Formula  Case  Functional  Remark  Closest-contact distance between adsorbate Si and surface O atoms not bonded to each other [angstrom]  Largest Si-N bond length change, adsorbed minus free molecule [angstrom]
trisilylamine adsorbed on β-Si3N4(0001) with 6.0 OH and 6.0 NH per nm²  molecularly adsorbed at 0.67 per nm²  r²SCAN+rVV10  the surface is metastable, as it has a lower form  3.19  0.020